Simulation summary

| crystal | system | functional | remark | passivation ΔE (exothermic negative) for atom exchange with orthorhombic S8, Fermi level at mid-gap in amorphous InGaZnO4 [eV] | passivation reaction energy using H2S as the source and giving off H2 (negative for exothermic), with E_F at mid-gap of amorphous InGaZnO4 [eV] |
|---|---|---|---|---|---|
| V_O–S complex near the a-HfO2/a-InGaZnO4 interface | 0.0 Å into the a-HfO2 from interface 1 | HISS | one site in one model; includes a wider rearrangement of the stack; a lower structure may be missing; the defect moves or rebonds away from this site; not checked against measurements | -3.89 | -3.40 |